WPt3Cu2 in P4/mmm
functional: DFT-LDA
average volume per atom: 13.5 Å³ per atom

Ta₄FeCo in I422
functional: EAM (force field)
average volume per atom: 15.7 Å³ per atom